Computed values

Q: What does r²SCAN give for interstitial H at the perfect screw dislocation in SiC (F-43m) (Burgers vector 1/2⟨110⟩, line along ⟨110⟩, core structure: glide set, reconstructed with a double period, one defect per 12.3 Å of line) (remark: not checked against measurements)?
A: The Fermi level above the bulk VBM at which the defect at the core changes between charge states +1 and 0 is 1.08 eV, the Fermi level above the bulk VBM at which the defect at the core changes between charge states 0 and -1 is 1.66 eV and the (+1/-1) transition level above the bulk valence band maximum for the defect in bulk material is 1.30 eV.